DFT results

| compound | space group | case | method | remark | result |
|---|---|---|---|---|---|
| Ta2PdS6 | C2/m | neutral S vacancy (site 1 of 3), 27-atom cell | rev-vdW-DF2 | - | density of states within about 0.4 eV of the Fermi level 0.252 states/eV per atom |
| CdZnS2 | P-4m2 | neutral Zn-on-S antisite, 32-atom cell, from the pure elements | PBE+D3 | doubtful: it includes the strain energy of another functional's geometry | formation energy 4.11 eV |